Simulation summary

When La4Pt2O (space group I4/mmm) is calculated with DFT (r2SCAN), the elastic constant (C11) is 111 GPa, the elastic constant (C12) is 58.3 GPa, the elastic constant (C13) is 63.3 GPa, the elastic constant (C33) is 144 GPa, the elastic constant (C44) is 0.5 GPa and the elastic constant (C66) is 31.8 GPa.
We ran DFT (r2SCAN) on VRu5Ga4 (space group P4/mmm) and found that its electrons per atom (filled shells, Ga 4p) is 2.0 and its band centre from the Fermi level (filled shells, Ga 4p) is -4.04 eV.
When C6H16F4N2Si (space group P21) is calculated with r²SCAN+rVV10, the electron mass (at 5° from [101]) is 1.1 m_e, the electron mass (at 7° from [10−1]) is 1.4 m_e and the electron mass (along b) is 2.0 m_e.
We ran r²SCAN+rVV10 on AmBr2 (space group Pnma) and found that its other spins edge below the valence band top is 3.60 eV and its other spins edge above the conduction band bottom is 0.51 eV.
When BiScCr2O6 (space group R3) is calculated with r²SCAN+U, the elastic constant (C11) is 319 GPa, the elastic constant (C12) is 154 GPa, the elastic constant (C13) is 113 GPa, the elastic constant (C33) is 211 GPa, the elastic constant (C44) is 97.7 GPa and the elastic constant (C14) is -11.5 GPa.
When Ta2MnCo3 (space group R-3m) is calculated with r²SCAN+SOC, the magnetic anisotropy constant is -14.1 MJ/m³, the magnetic anisotropy energy is -1.7 meV per magnetic atom and the spin magnetisation is 0.57 T.
We ran DFT (r2SCAN) on Nb4Fe4Si7 (space group I4/mmm) and found that its resistivity times mean free path along worst axis is 26.8 ×10⁻¹⁶ Ω m².
We ran r²SCAN+rVV10 on CsCaAsS4 (space group P21/m) and found that its field gradient Vzz (Cs) is 6.28 ×10²¹ V/m², its field gradient's asymmetry (Cs) is 0.31, its quadrupole coupling size (Cs) is 0.521 MHz, its highest NQR line (Cs) is 0.111 MHz, its field gradient Vzz (Ca) is 1.67 ×10²¹ V/m² and its field gradient's asymmetry (Ca) is 0.88.